RhAl (B2) at Al richness 0 was studied in PBE surface energies in the Wulff construction, where its proportion of the predominant facets equals 61.0 %.